First-principles data

monoclinic YWN3 (C2/m, monoclinic), (010) slab, 5.3 Å thick / HSE06 / γ_surf: 1.53 J m-2
tetragonal Ba4MgIn (P4/mmm, tetragonal), (110) slab, 9.0 Å thick / HSE06 (remark: doubtful: it includes the strain energy of another functional's geometry) / γ_surf: 0.38 J m-2
orthorhombic TiSnS2Se2 (Imm2, orthorhombic), (110) slab, 5.1 Å thick / PET-OMat-S (machine-learned potential) / γ_surf: 0.19 J m-2
monoclinic Ru2Co3 (C2/m, monoclinic), (100) slab, 3.6 Å thick / HSE06 (remark: doubtful: it includes the strain energy of another functional's geometry) / γ_surf: 2.24 J m-2
trigonal MgScIr2Ga2 (P-3m1, trigonal), (11-20) slab, 8.7 Å thick / HSE12 (remark: doubtful: it includes the strain energy of another functional's geometry) / γ_surf: 1.76 J m-2
MgTiZn (P4/nmm), (001) surface, 10.3 Å film / PET-MAD-S 1.6 (machine-learned potential) / γ_surf: 0.92 J m-2
tetragonal AuPb3 (I-42m, tetragonal), (101) slab, 8.0 Å thick / r2SCAN (remark: doubtful: it includes the strain energy of another functional's geometry) / γ_surf: 0.41 J m-2
orthorhombic YSO (Cmce, orthorhombic), (110) slab, 10.2 Å thick / HSE06 / γ_surf: 1.07 J m-2
Hf2TaMoSi2 (Pmn21), (100) surface, 3.5 Å film / LDA (remark: doubtful: it includes the strain energy of another functional's geometry) / γ_surf: 2.78 J m-2
rhombohedral ScZr3Ru4 (R-3m, rhombohedral), (10-10) slab, 6.6 Å thick / r2SCAN / γ_surf: 2.54 J m-2
PuOCl (P4/nmm), (100) surface, 9.8 Å film / r2SCAN (remark: doubtful: it includes the strain energy of another functional's geometry) / γ_surf: 0.81 J m-2
PtSnS (Pca21), (100) surface, 15.3 Å film / HSE06 / γ_surf: 1.14 J m-2
PbSe (P63/mmc), (11-20) surface, 6.3 Å film / PET-OMAD-S (machine-learned potential) / γ_surf: 0.55 J m-2
rhombohedral AcGaF6 (R-3m, rhombohedral), (11-20) slab, 7.1 Å thick / GAM (remark: doubtful: it includes the strain energy of another functional's geometry) / γ_surf: 0.24 J m-2
orthorhombic strontium zincate (SrZnO2) (Pnma, orthorhombic), (100) slab, 14.5 Å thick / PET-MAD-S 1.6 (machine-learned potential) (remark: doubtful: the cells may differ in a second way, such as a distortion that only some of them made, so their differences needn't come from the stated change) / γ_surf: 1.34 J m-2
monoclinic Zr2MoN3 (C2/m, monoclinic), (100) slab, 5.7 Å thick / HSE06 (remark: doubtful: it includes the strain energy of another functional's geometry) / γ_surf: 2.42 J m-2
Ru3Pt5 (P4/mmm), (110) surface, 7.7 Å film / PET-OMat-S (machine-learned potential) / γ_surf: 2.31 J m-2
tetragonal LaRuFeSi2 (I-4m2, tetragonal), (100) slab, 6.2 Å thick / PBEsol / γ_surf: 2.09 J m-2
orthorhombic Ce2Ni2Sn (Immm, orthorhombic), (010) slab, 11.5 Å thick / PBEsol / γ_surf: 1.26 J m-2
tetragonal PdAuAgCu (P4mm, tetragonal), (110) slab, 4.0 Å thick / r2SCAN / γ_surf: 1.33 J m-2
Ti2GaN (R3m), (11-20) surface, 5.9 Å film / PET-OMat-S (machine-learned potential) / γ_surf: 1.99 J m-2
hexagonal TaSn2 (P6422, hexagonal), (0001) slab, 9.8 Å thick / HSE06 (remark: doubtful: it includes the strain energy of another functional's geometry) / γ_surf: 1.44 J m-2
cubic Au4Al (P213, cubic), (001) slab, 6.9 Å thick / MACE-MPA-0 (machine-learned potential) / γ_surf: 0.77 J m-2
hexagonal Ti4C2PSe (P-6m2, hexagonal), (11-20) slab, 8.0 Å thick / SOGGA (remark: doubtful: it includes the strain energy of another functional's geometry) / γ_surf: 2.44 J m-2